tetragonal HoAu4 (I4/m)
functional: DFT (r2SCAN)
average atomic basin volume of holmium from Bader analysis: 14.0 Å³
average atomic basin volume of gold from Bader analysis: 20.1 Å³